Crystal; Symmetry; Case; Functional; Result; experimental value
TiO2(B); -; (001) surface, 12.5 Å thick film; r²SCAN; conduction band minimum below the vacuum level 4.26 eV; TiO2 (rutile, P42/mnm): electron affinity 3.9 eV (approximate)
ScInGa2O6; R3, #146; substitutional Sn impurity at the In site (Sn_In), site fraction 1/4; MACE-MPA-0 (machine-learned potential); substitution energy E_sub -0.03 eV; -